RPBE run on N-terminated rock-salt TaN(111) / Al-terminated θ-CuAl2(110) junction, lower crystal first, 7:3 ratio of surface cells, max. strain 1.6%, 17° between close-packed directions of adjacent crystals (remark: the same calculation in r2SCAN missed its lab check; an idealized interface; a layer is distorted or partly rebuilt; counted to the lower form of the bare face) finished: work of adhesion between TaN (bottom) and CuAl2 (top) = 0.61 J m-2